{"compound": "Si(001) covered by epitaxial ZrO2", "method": "r2SCAN+rVV10", "remark": "not checked against measurements", "out-of-plane electronic dielectric constant of the film": 4.90}
{"compound": "bcc W(110) covered by HfSiO4(101)", "method": "r2SCAN+rVV10", "remark": "this method missed its lab check", "out-of-plane electronic dielectric constant of the film": 3.77}
{"compound": "Ru(10-11) covered by tetragonal ZrO2(001)", "method": "r2SCAN+rVV10", "remark": "this method missed its lab check", "out-of-plane electronic dielectric constant of the film": 4.69}
{"compound": "single-layer MoS2 covered by MgF2(100)", "method": "r2SCAN+rVV10", "remark": "this method missed its lab check", "out-of-plane electronic dielectric constant of the film": 1.96}
{"compound": "WC(10-10) covered by MgAl2O4(100)", "method": "r2SCAN+rVV10", "remark": "this method missed its lab check", "out-of-plane electronic dielectric constant of the film": 2.94}
{"compound": "single-layer MoTe2 covered by BaF2(110)", "method": "r2SCAN+rVV10", "remark": "this method missed its lab check", "out-of-plane electronic dielectric constant of the film": 2.30}
{"compound": "RuAl(100) covered by MgO(100)", "method": "r2SCAN+rVV10", "remark": "this method missed its lab check", "out-of-plane electronic dielectric constant of the film": 3.02}
{"compound": "R-3c AlF3(01-12) on Fm-3m TaN(100)", "method": "r2SCAN+rVV10", "remark": "this method missed its lab check", "out-of-plane electronic dielectric constant of the film": 1.98}
{"compound": "SrRuO3(010) covered by MgAl2O4(100)", "method": "r2SCAN+rVV10", "remark": "this method missed its lab check", "out-of-plane electronic dielectric constant of the film": 2.94}
{"compound": "WN(0001) covered by ferroelectric orthorhombic ZrO2(210)", "method": "r2SCAN+rVV10", "remark": "this method missed its lab check", "out-of-plane electronic dielectric constant of the film": 4.98}
{"compound": "FeCo(110) covered by PbZrO3(001) (distorted by relaxation)", "method": "r2SCAN+rVV10", "remark": "this method missed its lab check", "out-of-plane electronic dielectric constant of the film": 5.73}
{"compound": "Al(110) covered by trigonal Si3N4(10-10), which rearranged", "method": "r2SCAN+rVV10", "remark": "this method missed its lab check", "out-of-plane electronic dielectric constant of the film": 4.07}
{"compound": "Mo2N(001) covered by ZnGa2O4(100)", "method": "r2SCAN+rVV10", "remark": "this method missed its lab check", "out-of-plane electronic dielectric constant of the film": 3.87}
{"compound": "Rh(111) covered by trigonal SiO2(10-10)", "method": "r2SCAN+rVV10", "remark": "this method missed its lab check", "out-of-plane electronic dielectric constant of the film": 2.43}
{"compound": "Ag(110) covered by YAlO3(100)", "method": "r2SCAN+rVV10", "remark": "this method missed its lab check", "out-of-plane electronic dielectric constant of the film": 3.88}
{"compound": "R-3m YOF(01-12) on I41/amd Mo2N(101), which rearranged", "method": "r2SCAN+rVV10", "remark": "this method missed its lab check", "out-of-plane electronic dielectric constant of the film": 3.31}
{"compound": "I-42d SiO2(100) on P-6m2 WC(11-20)", "method": "r2SCAN+rVV10", "remark": "this method missed its lab check", "out-of-plane electronic dielectric constant of the film": 2.20}
{"compound": "CoSi2(110) covered by BaZrO3(110)", "method": "r2SCAN+rVV10", "remark": "this method missed its lab check", "out-of-plane electronic dielectric constant of the film": 4.53}
{"compound": "Ti(0001) covered by monoclinic HfZrO4(102), which rearranged", "method": "r2SCAN+rVV10", "remark": "this method missed its lab check", "out-of-plane electronic dielectric constant of the film": 4.87}
{"compound": "WN(10-12) covered by CaZrO3(010)", "method": "r2SCAN+rVV10", "remark": "this method missed its lab check", "out-of-plane electronic dielectric constant of the film": 4.23}
{"compound": "Pm-3m LaAlO3(110) on Fm-3m NbN(100)", "method": "r2SCAN+rVV10", "remark": "carriers leaked into the film; this method missed its lab check", "out-of-plane electronic dielectric constant of the film": 4.48}
{"compound": "tetragonal MoO2(001) covered by ScAlN2(010)", "method": "r2SCAN+rVV10", "remark": "this method missed its lab check", "out-of-plane electronic dielectric constant of the film": 5.24}
{"compound": "Pnma YF3(101) on Fm-3m NiSi2(111)", "method": "r2SCAN+rVV10", "remark": "this method missed its lab check", "out-of-plane electronic dielectric constant of the film": 2.56}
{"compound": "single-layer HfSe2 covered by YOF(0001)", "method": "r2SCAN+rVV10", "remark": "this method missed its lab check", "out-of-plane electronic dielectric constant of the film": 3.11}